Simulation summary

low-cristobalite SiO2(101) (single-silanol coverage: 4.9 nm⁻²), band of the O-H stretch of OH bonded to La (2 modes per cell) at the reacting site before the step La-O-H* + Hf(NMe2)4 → La-O-Hf(NMe2)3* + HNMe2 (earlier: LaCp3 binds at O-H and loses Cp as CpH, then H2O replaces the grafted group's Cp with OH, releasing CpH (twice)), 1.6 nm² per periodic cell
functional: rev-vdW-DF2
remark: such values missed their lab check in r2SCAN+rVV10; other bonds also changed, which the equation doesn't show
intensity-weighted mean harmonic frequency: 3739 1/cm